Computed values

formula; space group; method; remark; formation energy [eV per atom]; measured
FeCo3Ni3; P63/m; HSE06; doubtful: it includes the strain energy of another functional's geometry; -0.1; -
HfNi₂Zn; P4/mmm; rVV10; -; -0.4; -
TiTaNi₂Al₄; Pmm2; PET-OMat-S (machine-learned potential); -; -0.3; -
cesium copper tribromide; I4/mmm; HSE06; doubtful: it includes the strain energy of another functional's geometry; -1.1; -
calcium copper oxychloride; I4/mmm; LAK; doubtful: it includes the strain energy of another functional's geometry; -2.4; -
CdPb₄Se₃Te₂; Cm; PBEsol; -; -0.4; -
CoSn; C2/m; MACE-MPA-0 (machine-learned potential); -; -0.1; CoSn (P6/mmm): formation enthalpy = -7 kcal/mol (298 K)
WNbSi₃C₅; P3m1; r2SCAN; -; 0.0; -
Na2TlPO4; I-42m; RPA@r2SCAN; -; -2.1; -
Zn2SeO; P-4m2; HSE06; -; -1.1; -
CoPtZnO4; Imma; BEEF-vdW; doubtful: it includes the strain energy of another functional's geometry; -0.8; -
Sc2NbB6; P6/mmm; rSCAN; -; -1.0; -
ZnGa₂GeO₆; P4/mmm; WC; doubtful: it includes the strain energy of another functional's geometry; -0.7; -
KBiNb₂O₆; I-42m; LDA; doubtful: it includes the strain energy of another functional's geometry; -2.4; -
Sr2In2Se5; Ima2; AM05; doubtful: it includes the strain energy of another functional's geometry; -1.2; -
V₃NbMn₄; Pmmm; RPA@r2SCAN; doubtful: it includes the strain energy of another functional's geometry; -0.2; -
CSi₅; P2/c; OFR2; doubtful: it includes the strain energy of another functional's geometry; 0.1; -
CaAu4In2Sn; R-3m; r2SCAN; doubtful: it includes the strain energy of another functional's geometry; -0.3; -
Hf4MgGaN2; P-6m2; PBEsol; -; -1.1; -
Sc₃O; P6₃22; RPA@r2SCAN; -; -1.5; -
ZrTiSi; Pnma; PBEsol; -; -0.8; -
Cr₂Ti₃Hf₂N₇; R3m; PET-OMat-S (machine-learned potential); -; -1.4; -
In₂Al₃AsBi₄; R3m; r2SCAN; -; -0.1; -
MnFeGa; Pnma; LDA; doubtful: it includes the strain energy of another functional's geometry; 0.0; -